DFT results

RbSeS<sub>2</sub> (P1) by r2SCAN+rVV10 => distance to the next valence band 0.22 eV
chalcopyrite CaGeN<sub>2</sub> by r2SCAN meta-GGA => distance to the next valence band 0.61 eV
thallium calcium actinium selenide (TlCa<sub>2</sub>AcSe<sub>4</sub>) (P2/m) by r2SCAN+rVV10 => distance to the next valence band 1.04 eV
C<sub>13</sub>H<sub>7</sub>F<sub>4</sub>N (Pc) by r2SCAN+rVV10 => distance to the next valence band 0.00 eV
ordered Cs<sub>1.5</sub>Rb<sub>0.5</sub>TeO<sub>4</sub> (P-3m1) by r2SCAN meta-GGA => distance to the next valence band 0.00 eV
C11H15NO3 (P-1) by r2SCAN+rVV10 => distance to the next valence band 0.17 eV
sodium silver gallium fluoride (NaAg<sub>2</sub>GaF<sub>6</sub>) (P2<sub>1</sub>/c) by r2SCAN meta-GGA => distance to the next valence band 0.00 eV
SrCuO<sub>2</sub>I (Cmcm) by r2SCAN meta-GGA => distance to the next valence band 0.00 eV
Ba2Cu2O5 (Pna21) by r2SCAN meta-GGA => distance to the next valence band 0.00 eV
CaLaCuTeS<sub>2</sub> (Cmcm) by r2SCAN+rVV10 => distance to the next valence band 0.06 eV
CsRb3K2Sb2 (P3m1) by r2SCAN+rVV10 => distance to the next valence band 0.04 eV
Zn(HF)<sub>2</sub>(AsF<sub>6</sub>)<sub>2</sub> (P-1) by r2SCAN+rVV10 => distance to the next valence band 0.00 eV
potassium zinc indium phosphide (KZnInP<sub>2</sub>) (C2/m) by r2SCAN+rVV10 => distance to the next valence band 0.11 eV
K<sub>2</sub>H<sub>2</sub>Po (C2/c) by r2SCAN+rVV10 => distance to the next valence band 0.00 eV
Ag2Zn(SCN)4 (C2/c) by r2SCAN meta-GGA => distance to the next valence band 0.01 eV
intermetallic Nb<sub>2</sub>RuPdSn<sub>2</sub> (I-42d) by r2SCAN meta-GGA => distance to the next valence band 0.00 eV
Ra<sub>2</sub>PBr (R-3m) by r2SCAN+rVV10 => distance to the next valence band 0.00 eV
Pb6(BAs4O16)(AsO4) (P-4) by r2SCAN meta-GGA => distance to the next valence band 0.00 eV
Ag<sub>2</sub>SnTe<sub>2</sub>S (Cmc2<sub>1</sub>) by r2SCAN+rVV10 => distance to the next valence band 0.10 eV
Ac<sub>2</sub>SF<sub>4</sub> (R-3m) by r2SCAN meta-GGA => distance to the next valence band 0.00 eV
beta′-LiZr<sub>2</sub>(PO<sub>4</sub>)<sub>3</sub> by r2SCAN meta-GGA => distance to the next valence band 0.00 eV
Tl2GeI2Cl2 (I4/mmm) by r2SCAN+rVV10 => distance to the next valence band 1.83 eV
francium thallium bromide (FrTl<sub>3</sub>Br<sub>8</sub>) (P-3m1) by r2SCAN+rVV10 => distance to the next valence band 0.05 eV
C11H17N5O (P-1) by r2SCAN+rVV10 => distance to the next valence band 0.12 eV